DFT results

Calculations on tetragonal Nb1 Pt3 in I4/mmm, No. 139 with HSE06 (remark: doubtful: it includes the strain energy of another functional's geometry) yield a formation energy of -0.81 eV atom⁻¹.